{"formula": "F-covered Nb(110) at a coverage of 3.3 F atoms/nm², starting from the clean surface", "case": "periodic surface cell, 0.92 nm² in area", "xc": "rev-vdW-DF2//r2SCAN+rVV10", "remark": "r2SCAN+rVV10 missed its lab check on level shifts", "electron work function [eV]": 4.58, "work function change relative to the unmodified surface [eV]": -0.14}
{"formula": "zinc-blende GaAs", "sg": "F-43m", "case": "N on As's site next to Zn on Ga's site, in its lowest form at each charge", "xc": "DD-r2SCAN", "minimum principal component of the elastic dipole tensor, charge state -1, Fermi level at the valence band maximum (positive for expansion) [eV]": -14.5, "middle principal elastic dipole moment at charge -1, Fermi level at VBM (sign convention: positive expands the crystal) [eV]": -14.5, "P1 in the -1 charge state for EF = Ev (elastic dipole principal values ordered P1 ≥ P2 ≥ P3, positive for dilatation of the crystal) [eV]": -13.0}
{"formula": "bare AlN(10-10) surface", "case": "reaction SiH3(NiPr2) → SiH3* + NiPr2* (dissociative adsorption), slab model with a 0.93 nm² lateral cell", "xc": "RPBE//r2SCAN+rVV10", "remark": "r2SCAN+rVV10 missed its lab check on barriers; a barrierless path may exist; a lower path may exist", "Ea (relative to the adsorbed state) [eV]": 0.45, "relative energy of the transition state (zero = separated reactants) [eV]": 0.68, "reverse activation energy [eV]": 1.05, "ΔE‡_overall, largest rise from any state to a subsequent one [eV]": 0.68}
{"formula": "organosilicate glass (SiCOH) with CH2 as a quarter of its bridges (modelled as Si32C16O48H32)", "case": "reaction Si-C + HBr → Si-Br + H-C of one molecule with one Si-C bond, at one 1.87 Å bond picked for a low transition state, with the attacked Si bonded to 2 O and 2 C, and the leaving C to 2 H and 2 Si at angles of 108°, 108° and 120° to the bond", "xc": "transition-state theory on r2SCAN+rVV10", "remark": "not checked against measurements; the glass is a bond-switching model; may be several orders of magnitude too high; rough, as the saddle's unstable mode wasn't resolved; no tunnelling or back reaction", "log10 of the first-order rate constant in s⁻¹ at 25 °C for a molecule adjacent to the bond": -7.6, "log10 of the reaction rate per bond in s⁻¹ at 25 °C, in equilibrium with the gas at 1 bar": -12.8}
{"formula": "transition-state structure for Cl diffusing into the Ti(0001) slab", "case": "chlorine coverage 1.9 nm⁻², connecting the most favorable sites on the surface and at most 2.15 Å beneath it", "xc": "rev-vdW-DF2", "remark": "magnetic, but relaxed without spin", "ν⊥(Cl) (lower of two modes perpendicular to the path, fixed host) [cm-1]": 219, "higher frequency of the two Cl modes orthogonal to the reaction coordinate in a rigid host [cm-1]": 342}
{"formula": "Rh(PF3)_ads → Rh_ads + PF3_ads on rhodium (100)", "xc": "r2SCAN+rVV10//rev-vdW-DF2", "remark": "the same calculation in rev-vdW-DF2 missed its lab check; a ligand is bound by another atom than usual; the saddle is mainly another motion than the bond's breaking", "transition-state energy relative to the adsorbed reactant [eV]": 0.02}
{"formula": "beta-Ga2O3", "case": "Al–Li complex (AlGa–LiGa), charge -1, spin 1/2, on the Ga site with 4 O at a mean 1.84 Å and the Ga site with 6 O at a mean 2.00 Å, about C1 symmetry, nucleus: Ga with 6 O at 1.92 to 2.09 Å, 2.01 Å from the atom with the most spin", "xc": "r2SCAN on HSE06 geometries", "e²qQ/h for ⁶⁹Ga [MHz]": 11.4, "spin density integrated over the atom's Voronoi cell [electrons]": -0.007}
{"formula": "gaseous ZrCl4(PMe3)", "case": "name: tetrachloro(trimethylphosphine)zirconium", "xc": "G0W0@ωB97X-D3(BJ)//ωB97X-D3(BJ)", "remark": "not checked against measurements", "ionisation energy of occupied level 19, counted from the highest, degenerate levels grouped [eV]": 38.2}
{"formula": "Ge", "case": "vacancy–H complex (V_Ge–H_i), at the measured lattice, charge 0, spin 1/2, about Cs symmetry, nucleus: Ge with 3 Ge at 2.46 to 2.48 Å and 1 H at 2.75 Å, with the most spin", "xc": "PBEsol on HSE06 geometries", "remark": "probably depends on the cell's size; sensitive to the k-mesh", "spin density integrated over the atom's Voronoi cell [electrons]": 0.195}
{"formula": "interstitial O near the interfaces of ZrO2 on an interfacial SiO2 layer on Si(001)", "case": "in amorphous SiO2, 0.9 Å from interface 1 (SiO2 on the top Si(001) surface), bonded to 2 Si for q = +1 and 2 Si for q = -2", "xc": "r²SCAN", "remark": "one site in one model; a metastable level in HSE06; its rebonding leaves an atom further out short of a bond; the defect moves or rebonds away from this site; not converged with the cell's size; the same calculation in HSE06 missed its lab check", "Fermi energy relative to the Si VBM at which charge states 0 and -1 are equally stable [eV]": 0.58}
{"formula": "β-Si3N4(0001) with 6.0 NH2 and 6.0 NH per nm²", "case": "band of the C-H stretch of CH3 bonded to N (mixed with the symmetric C-H stretch of CH3 bonded to N; the lower in wavenumber of 2 such; one mode per cell) at the reacting site before the step N-Hf(NH2)(NMe2)2* + NH3 → N-Hf(NH2)2(NMe2)* + HNMe2 (earlier: Hf(NMe2)4 binds at N-H and loses NMe2 as HNMe2, then NH3 replaces the grafted group's NMe2 with NH2, releasing HNMe2), 1.5 nm² cell", "xc": "PBEsol", "remark": "such values missed their lab check in r2SCAN+rVV10", "ω_harm [cm-1]": 2821}
{"formula": "c-BN", "case": "B antisite on the N site (BN), charge +1, spin 1/2, about Cs symmetry, nucleus: B with 3 B at 1.60 to 1.73 Å, part of the defect and with the most spin", "xc": "PBEsol on HSE06 geometries", "remark": "the ground state is unsure; the sign means little, as η is near 1", "¹¹B quadrupolar coupling constant CQ [MHz]": -5.20}